Crystal & Symmetry & System & Theory & Remark & Result \\
\hline
rutile TiO2 & P42/mnm & W on Ti's site, charge 0, spin 1, about Cs symmetry, nucleus: O with 3 Ti at 1.88 to 2.03 Å, 2.03 Å from the atom with the most spin & DD-PBE0 on HSE06 geometries & - & isotropic ¹⁷O hyperfine coupling a 2.73 MHz; axial ¹⁷O hyperfine coupling b (A∥ = a + 2b) -1.35 MHz; quadrupole coupling eQVzz/h of ¹⁷O 1.21 MHz; net spin on the atom (in its Voronoi cell) 0.013 electrons \\
HfZrO4 & Pc & Co on Hf's site, polar orthorhombic phase, Hf and Zr in alternate (001) planes, charge 0, spin 5/2, about C1 symmetry, nucleus: O with 1 Co at 2.05 Å, 2 Zr at 2.13 to 2.25 Å and 1 Hf at 2.26 Å, 2.05 Å from the atom with the most spin & r2SCAN on HSE06 geometries & a lower, rearranged state exists; in a test radical the isotropic part was over 25% off the all-electron value & isotropic ¹⁷O hyperfine coupling a -12.6 MHz; axial ¹⁷O hyperfine coupling b (A∥ = a + 2b) -4.55 MHz \\
theta-Al2O3 & - & Hf_Al–Hf_Al pair, charge +1, spin 1/2, on the Al site with 6 O at a mean 1.93 Å and the Al site with 6 O at a mean 1.93 Å, about Cs symmetry, nucleus: O with 2 Al at 1.79 to 1.94 Å and 2 Hf at 2.15 to 2.16 Å, 2.15 Å from the atom with the most spin & r2SCAN on HSE06 geometries & in a test radical the isotropic part was over 25% off the all-electron value & isotropic ¹⁷O hyperfine coupling a -3.64 MHz; axial ¹⁷O hyperfine coupling b (A∥ = a + 2b) -4.45 MHz \\
rutile GeO2 & P4_2/mnm & Cu_Ge center, charge +1, spin 2, about C2v symmetry, nucleus: O with 1 Cu at 1.98 Å and 2 Ge at 1.98 to 2.04 Å, 1.98 Å from the atom with the most spin, mean of 2 alike & PBEsol on HSE06 geometries & not a gapped ground state in this method & isotropic ¹⁷O hyperfine coupling a -15.2 MHz; axial ¹⁷O hyperfine coupling b (A∥ = a + 2b) -11.8 MHz; quadrupole coupling eQVzz/h of ¹⁷O -0.48 MHz; net spin on the atom (in its Voronoi cell) 0.594 electrons \\
bixbyite In2O3 & Ia-3 & Os_In center, charge +3, spin 1, on the In site with 6 O at a mean 2.19 Å, about C2 symmetry, nucleus: O with 1 Os at 2.08 Å and 3 In at 2.16 to 2.30 Å, 2.08 Å from the atom with the most spin, mean of 2 alike & PBEsol on HSE06 geometries & - & isotropic ¹⁷O hyperfine coupling a 1.00 MHz; axial ¹⁷O hyperfine coupling b (A∥ = a + 2b) -2.25 MHz; quadrupole coupling eQVzz/h of ¹⁷O -2.41 MHz; net spin on the atom (in its Voronoi cell) 0.034 electrons \\
α-quartz O2Si & - & Ga_Si–S_O pair, charge +2, spin 1/2, about C1 symmetry, nucleus: O with 2 Si at 1.59 to 1.63 Å, 3.85 Å from the atom with the most spin & PBEsol on HSE06 geometries & - & isotropic ¹⁷O hyperfine coupling a -3.96 MHz; axial ¹⁷O hyperfine coupling b (A∥ = a + 2b) -0.94 MHz; quadrupole coupling eQVzz/h of ¹⁷O -5.41 MHz; net spin on the atom (in its Voronoi cell) 0.005 electrons \\
baddeleyite-type HfO2 & - & Br_O center, charge +2, spin 1/2, on the O site with 3 Hf at a mean 2.08 Å, about C1 symmetry, nucleus: O with 3 Hf at 2.12 to 2.30 Å and 1 Br at 2.34 Å, with the most spin & DD-PBE0 on HSE06 geometries & this charge is never the stable one & isotropic ¹⁷O hyperfine coupling a -49.4 MHz; axial ¹⁷O hyperfine coupling b (A∥ = a + 2b) -90.7 MHz; quadrupole coupling eQVzz/h of ¹⁷O -8.87 MHz; net spin on the atom (in its Voronoi cell) 0.557 electrons \\
monoclinic O2Zr & - & Mg_Zr–Nb_Zr pair, charge -2, spin 1/2, about C1 symmetry, nucleus: O with 1 Nb at 2.01 Å and 2 Zr at 2.09 to 2.14 Å, 2.01 Å from the atom with the most spin & r2SCAN on HSE06 geometries & in a test radical the isotropic part was over 25% off the all-electron value & isotropic ¹⁷O hyperfine coupling a 0.37 MHz; axial ¹⁷O hyperfine coupling b (A∥ = a + 2b) -3.05 MHz \\
β-Ga2O3 & - & Ca_Ga center, charge 0, spin 1/2, on the Ga site with 6 O at a mean 2.00 Å, about C1 symmetry, nucleus: O with 2 Ga at 1.91 to 2.07 Å and 1 Ca at 2.32 Å, with the most spin & PBEsol on HSE06 geometries & - & isotropic ¹⁷O hyperfine coupling a -23.7 MHz; axial ¹⁷O hyperfine coupling b (A∥ = a + 2b) -75.1 MHz; quadrupole coupling eQVzz/h of ¹⁷O -6.83 MHz; net spin on the atom (in its Voronoi cell) 0.515 electrons \\
zincite (OZn) & - & Rh_Zn center, charge 0, spin 3/2, about C3v symmetry, nucleus: O with 3 Zn at 1.96 Å and 1 Rh at 2.14 Å, 2.14 Å from the atom with the most spin & r2SCAN on HSE06 geometries & in a test radical the isotropic part was over 25% off the all-electron value & isotropic ¹⁷O hyperfine coupling a -23.6 MHz; axial ¹⁷O hyperfine coupling b (A∥ = a + 2b) -5.07 MHz \\
MgO & Fm-3m & Li_Mg–Na_Mg pair, charge -1, spin 1/2, about Cs symmetry, nucleus: O with 4 Mg at 2.03 to 2.16 Å and 1 Na at 2.26 Å, with the most spin & DD-PBE0 on HSE06 geometries & HSE06, which gave the structure, may spread the hole too far & isotropic ¹⁷O hyperfine coupling a -41.3 MHz; axial ¹⁷O hyperfine coupling b (A∥ = a + 2b) -119 MHz; quadrupole coupling eQVzz/h of ¹⁷O -15.5 MHz; net spin on the atom (in its Voronoi cell) 0.787 electrons \\
hafnon (HfO4Si) & - & Cu_Hf center, charge -1, spin 1, about C2v symmetry, nucleus: O with 1 Si at 1.63 Å, 1 Cu at 1.99 Å and 1 Hf at 2.26 Å, 1.99 Å from the atom with the most spin, mean of 2 alike & PBEsol on HSE06 geometries & - & isotropic ¹⁷O hyperfine coupling a -30.9 MHz; axial ¹⁷O hyperfine coupling b (A∥ = a + 2b) -10.4 MHz; quadrupole coupling eQVzz/h of ¹⁷O 4.58 MHz; net spin on the atom (in its Voronoi cell) 0.126 electrons \\
cubic Y2O3 & Ia-3 & Ca on Y's site next to Zr on Y's site, charge +1, spin 1/2, on the Y site with 6 O at a mean 2.28 Å and the Y site with 6 O at a mean 2.28 Å, about C1 symmetry, nucleus: O with 3 Y at 2.30 to 2.54 Å and 1 Ca at 2.50 Å, with the most spin & r2SCAN on HSE06 geometries & in a test radical the isotropic part was over 25% off the all-electron value & isotropic ¹⁷O hyperfine coupling a -69.9 MHz; axial ¹⁷O hyperfine coupling b (A∥ = a + 2b) -94.9 MHz \\